Simulation summary

Task: estimate the LAK on r2SCAN geometries result for an O atom (bonded to 1 In, 1 Ga and 1 Zn; to 2 In, 1 Ga and 1 Zn without the defect; 3.02 Å from the defect) at an O vacancy with one H 4.6 Å away (charge +1; as H on metal; the missing O was bonded to 1 In and 3 Zn; the metals nearest to the vacant site are Zn at 1.9 Å, Zn at 2.3 Å, In at 2.6 Å, Zn at 2.9 Å and Ga at 3.2 Å) in a-InGaZnO4 model prepared by cooling at 270 K/ps (remark: such values missed their lab check; a learned potential made the glass; includes a lasting rearrangement of the glass).
Answer: electric quadrupole coupling constant C_Q of the O-17 nucleus 2.71 MHz